Calculated properties

r2SCAN run on TmFePd6 in P4/mmm, (201) surface finished: surface energy = 1.6 J m-2